Formula, Case, Method, Remark, Quadrupole coupling C_Q of ⁶⁷Zn [MHz]
amorphous Ga-Zn oxide (Ga:Zn = 1:5), "Zn atom (bonded to 4 O; 3.59 Å from the defect) at an O vacancy (charge 0; the missing O was bonded to 4 Zn; nearest metals Zn at 1.5 Å, Zn at 1.7 Å, Zn at 2.4 Å, Zn at 2.9 Å and Zn at 3.0 Å)", HSE06 on r2SCAN geometries, such values missed their lab check; a learned potential made the glass; includes a lasting rearrangement of the glass, -13.8